Calculations on the (010) surface of Pt$_2$BaAsSb (space group P2$_1$/m, monoclinic) (6.9 Å thick layer) with MACE-MPA-0 (machine-learned potential) (remark: doubtful: the cell's symmetry or starting geometry may have kept it from a lower structure) yield a surface energy γ of 0.63 J/m^2.